Computed values

Compound, System, Theory, Remark, Result
reaction MoO2Cl(g) + e⁻ → MoO2⁺(g) + Cl⁻(g) + e⁻, -, B2GP-PLYP-D3(BJ)//ωB97X-D3(BJ), not checked against measurements; spin-contaminated, 0 K thermochemical threshold energy 9.72 eV
Cu2O(100) with 5.6 bridging OH/nm² (model of native copper oxide), "reaction O-H* + Ru(EtCp)(NC4H4) → O-Ru(NC4H4)* + EtCpH (Ru(EtCp)(NC4H4) = (ethylcyclopentadienyl)(pyrrolyl)ruthenium), simulation cell cross-section 1.43 nm²", HSE06-D3(BJ)//r2SCAN+rVV10, r2SCAN+rVV10 missed its lab check on barriers; a lower path may exist, activation barrier relative to the adsorbed state 2.45 eV; energy of the transition state with respect to the separated reactants 1.17 eV